Calculated properties

At the r2SCAN level, Ar interstitial migration in Mo3Si (Pm-3n) (at the highest saddle for diffusion in three dimensions, Ar next to 1 Si and 4 Mo) shows a shortest argon-silicon distance of 2.18 Å, a shortest argon-molybdenum distance of 2.20 Å, a distance from Ar to the nearest ideal Si lattice site of 1.51 Å and an Ar jump distance of 1.28 Å.

At the r2SCAN level, the bound Ar–vacancy pair, with the vacancy on the Zr site, in ZrSi2 (Cmcm) (Ar next to 10 Si) shows a shortest argon-silicon distance of 2.73 Å and a distance from Ar to the nearest ideal Zr lattice site (vacant) of 0.04 Å.